First-principles data

rev-vdW-DF2 gives the Mo<sub>2</sub>N(001) slab (β phase, Mo/N termination) with MoO(OH)N adsorbed a minimum Mo-Mo bond length between adsorbate and surface of 2.55 angstrom, a smallest bond length between N of the adsorbate and Mo of the surface of 2.08 angstrom, a smallest bond length between O of the adsorbate and Mo of the surface of 2.02 angstrom, a r(Mo–N) within the adsorbate of 1.84 angstrom, a maximum Mo–O bond distance in the adsorbate of 1.91 angstrom and a r(O–H) within the adsorbate of 0.97 angstrom. rev-vdW-DF2 predicts that MoH on the (110) surface of molybdenum has a minimum Mo-Mo bond length between adsorbate and surface of 2.38 angstrom, a smallest bond length between H of the adsorbate and Mo of the surface of 1.96 angstrom and a r(Mo–H) within the adsorbate of 1.96 angstrom. rev-vdW-DF2 predicts that MoF<sub>5</sub> adsorbed on the Si-terminated (112) surface of tetragonal MoSi<sub>2</sub> has a minimum Mo-Mo bond length between adsorbate and surface of 2.86 angstrom, a smallest bond length between Mo of the adsorbate and Si of the surface of 2.87 angstrom, a smallest bond length between F of the adsorbate and Si of the surface of 1.73 angstrom and a maximum Mo–F bond distance in the adsorbate of 2.29 angstrom. rev-vdW-DF2 gives MoF2 adsorbed on Si-terminated Mo3Si(110) a minimum Mo-Mo bond length between adsorbate and surface of 2.50 angstrom, a smallest bond length between Mo of the adsorbate and Si of the surface of 2.51 angstrom and a r(Mo–F) within the adsorbate of 1.90 angstrom.